DFT results

According to r2SCAN meta-GGA, Cu$_{2}$ZrSn in Fm$\bar{3}$m has a volume of 16.4 Å³ per atom.
At the r2SCANh level, Zn$_{11}$GeMo$_{12}$O$_{48}$ in C2 shows a volume of 10.7 Å³ per atom.
At the r2SCAN meta-GGA level, Sr$_{3}$In$_{3}$Al$_{2}$ in Cmcm shows a volume of 29.5 Å³ per atom.
According to r2SCAN meta-GGA, VWSe$_{2}$S$_{2}$ in P$\bar{6}$m2 has a volume of 20.2 Å³ per atom.